Calculated properties

| Compound | Functional | Remark | Result |
|---|---|---|---|
| Mn interstitial impurity inside a free-standing trigonal-prismatic (2H) WSe2 monolayer | dielectric-dependent range-separated hybrid r²SCAN | - | stable charge state at midgap Fermi level 0.00 e; highest thermodynamically stable charge state 1 e; lower limit of the stable charge-state range -1 e |
| Mo on S's site in free-standing monolayer MoS2 (2H) under 4% biaxial tension | r²SCAN+rVV10 | - | stable charge state at midgap Fermi level 0.00 e |
| Ir substitutional at the Mo site of freestanding single-layer 2H-MoTe2 | r²SCAN+rVV10 | - | stable charge state at midgap Fermi level 0.00 e |
| Sb substitutional at the Se site of freestanding single-layer 2H-MoSe2 | r²SCAN+rVV10 | - | stable charge state at midgap Fermi level -1 e |
| S vacancy in free-standing monolayer 2H-WS2 under 4% biaxial tensile strain | HSE06 | - | stable charge state at midgap Fermi level 0.00 e; only thermodynamically stable charge state 0.00 e |
| substitutional Ta on the W site of freestanding single-layer Janus WSSe (2H phase) | rev-vdW-DF2 | - | stable charge state at midgap Fermi level -1 e |
| freestanding monolayer h-BN with Cl substituted at the N site | r²SCAN+rVV10 | a further charge may be stable | stable charge state at midgap Fermi level 0.00 e |
| free-standing 1T-SnS2 monolayer with H at the S site | HSE06 | - | stable charge state at midgap Fermi level 1 e; highest thermodynamically stable charge state 1 e; lower limit of the stable charge-state range -1 e |